## (110) Sr2HfSiO6 surface (No. 225), 5.5 Å slab
r2SCAN+D3(BJ) results
ionization potential (IP): 4.9 eV

## (11-20) CuPt-ordered Ga2AsSb surface, 6.3 Å slab
PBE results
ionization potential (IP): 4.8 eV

## (11-20) Al2CTe surface (No. 160), 5.4 Å slab
HSE06 results
remark: doubtful: the step to a band edge, which was taken from another method's bands, may not hold here
ionization potential (IP): 4.8 eV

## (110) α-Ge surface, 10.1 Å film with H-terminated surfaces
PBE results
ionization potential (IP): 4.4 eV